{"formula": "bare Mo(110) slab", "case": "reaction Mo(NtBu)2(NMe2)2 → Mo(NtBu)2(NMe2)* + NMe2* (Mo(NtBu)2(NMe2)2 = bis(tert-butylimido)bis(dimethylamido)molybdenum) at a full inhibitor layer of aniline (bound by aniline → C6H6N* + ½ H2; 2.6 per nm²), less one molecule per cell,, supercell area of 1.54 nm²", "xc": "r2SCAN+rVV10", "remark": "not checked against measurements; a product has no bond to the surface, and might desorb", "final-state energy with products adsorbed, relative to reactants at infinite separation [eV]": -1.22}
{"formula": "decomposition of adsorbed CCHCH(O)CCC to adsorbed CCCCHO and adsorbed CHC on the Ru(10-11) surface", "xc": "r2SCAN+rVV10//rev-vdW-DF2", "remark": "not checked against measurements", "reaction energy at infinite separation of the adsorbed species [eV]": -0.74}
{"formula": "low-cristobalite SiO2(101) with 4.9 single silanol groups per square nanometre", "case": "reaction O-AlMe2* + O → O-AlMe(CH2)* + OH (hydrogen abstraction by a radical; following O-H* + AlMe3 → O-AlMe2* + CH4; the grafted Al is bonded to one O and one OH of the surface), surface supercell of 1.63 nm²", "xc": "rev-vdW-DF2//r2SCAN+rVV10", "remark": "not checked against measurements; its electronic state is in doubt", "energy of reaction from isolated reactants to adsorbed products, before any product desorbs [eV]": -0.93, "desorption energy of the gaseous product [eV]": 0.65}